Al7As3S6 (space group No. 36) by r2SCAN+rVV10 => energy of formation -1.0 eV/atom
IrPtP4 (space group No. 14) by r2SCAN meta-GGA => energy of formation -0.8 eV/atom
Zn2SiS2 (space group No. 156) by r2SCAN meta-GGA => energy of formation -0.7 eV/atom
Ga2Al2C3 (space group No. 166) by HSE06 hybrid DFT => energy of formation 0.2 eV/atom